Computed values

At the VASP (PBEsol) level, 4H-SiC, doped with 10^19.5 cm⁻³ Al, grown at 1550 °C with anion share 1 (remark: in holes, at the solubility limit) shows a log₁₀(doping limit/cm⁻³) of 19.52.

At the VASP (PBEsol with hybrid band edges) level, Nb-doped MoSe2 (10^20 cm⁻³) grown at 1100 °C with an anion share of 0.7 (remark: in holes, at the solubility limit) shows a log₁₀(doping limit/cm⁻³) of 20.77.

According to HSE (33% exact exchange) defect energies in mass action, Na-doped SnS (10^19.55 cm⁻³) grown at 500 °C with an anion share of 1 (remark: in holes, at the solubility limit) has a log₁₀(doping limit/cm⁻³) of 19.78.

At the VASP (PBEsol with hybrid band edges) level, Ga-doped Ge (10^17.9 cm⁻³) grown at 750 °C (remark: in holes, at the solubility limit) shows a log₁₀(doping limit/cm⁻³) of 20.54.

At the VASP (PBEsol with hybrid band edges) level, GaSb, doped with 10^19.3 cm⁻³ Zn, grown at 700 °C with anion share 0.6 and 10^−3 bar of hydrogen, annealed at 350 °C (remark: in holes, at the solubility limit) shows a log₁₀(doping limit/cm⁻³) of 20.36.

According to VASP (PBEsol with hybrid band edges), Be-doped GaAs (10^18.85 cm⁻³) grown at 650 °C with an anion share of 0.5 (remark: in holes, at the solubility limit) has a log₁₀(doping limit/cm⁻³) of 19.66.

According to our DFT code (r2SCAN), SiGe alloy (Ge content: 20%, Ga concentration: 10^19.15/cm³, growth: 700 °C in 10^−3.5 bar hydrogen, post-growth anneal: 400 °C) (remark: in holes, at the solubility limit) has a log₁₀(doping limit/cm⁻³) of 20.04.

At the VASP (PBEsol) level, Be-doped GaSb (10^19.72 cm⁻³) grown at 700 °C with an anion share of 0.8 (remark: in holes, at the solubility limit) shows a log₁₀(doping limit/cm⁻³) of 20.49.

At the HSE (25% exact exchange in Si, 33% in Ge) defect energies with mass action level, Ga-doped Si (10^19.78 cm⁻³) grown at 1200 °C (remark: in holes, at the solubility limit) shows a log₁₀(doping limit/cm⁻³) of 20.06.

At the DFT code (r2SCAN) level, Cd-doped GaAs (10^16 cm⁻³) grown at 1000 °C with an anion share of 0.45 (remark: in holes, at the solubility limit) shows a log₁₀(doping limit/cm⁻³) of 19.98.

According to HSE (33% exact exchange) defect energies in mass action, Na-doped SnSe (10^19.92 cm⁻³) grown at 700 °C with an anion share of 1 (remark: in holes, at the solubility limit) has a log₁₀(doping limit/cm⁻³) of 20.15.

According to our DFT code (r2SCAN), Nb-doped WS2 (10^18 cm⁻³) grown at 900 °C with an anion share of 0.95 (remark: in holes, at the solubility limit) has a log₁₀(doping limit/cm⁻³) of 20.65.

According to VASP (PBEsol), As-doped ZnTe (10^17.9 cm⁻³) grown at 1000 °C with an anion share of 0.28 (remark: in holes, at the solubility limit) has a log₁₀(doping limit/cm⁻³) of 20.44.